According to r2SCAN+rVV10, a full inhibitor layer of benzaldehyde (bound by benzaldehyde → benzaldehyde*) on bare TiN(100) surface (in-plane cell area 1.78 nm², areal density of 2.2 molecules/nm²) (remark: some of the full layer's molecules are radicals) has a widest opening diameter with the most weakly bound molecule removed of 6.0 Å, a fraction of the surface shadowed by the molecules' van der Waals spheres of 0.89, a largest opening diameter of 1.1 Å and a mean height of the topmost atoms of the molecules above the surface of 3.6 Å.